{"formula": "HfCs2F6", "sg": "Fm-3m", "xc": "SevenNet-0 (machine-learned potential)", "min. optical phonon freq. at Γ (imag. as negative) [cm^-1]": -32.51}
{"formula": "Zn3Pd12Cr", "sg": "P4/mmm", "xc": "PET-OMat-S (machine-learned potential)", "min. optical phonon freq. at Γ (imag. as negative) [cm^-1]": 49.22}
{"formula": "Y5P", "sg": "R-3m", "xc": "PBEsol", "V/N [Å³ per atom]": 29.3}
{"formula": "CrMn2ZnO6", "sg": "R3", "xc": "SOGGA11", "maximum local spin moment [μ_B]": 3.149}